First-principles data

We ran SevenNet-0 (machine-learned potential) on tetragonal MgInBr2Cl in #123 (+3% uniaxial strain along [110]) and found that its minimum optical phonon frequency ω_min at the Γ point (imaginary modes negative) is -51.53 1/cm. When tetragonal LiCd2GaO4 in #121 is calculated with MACE-MPA-0 (machine-learned potential), the minimum optical phonon frequency ω_min at the Γ point (imaginary modes negative) is 99.93 1/cm.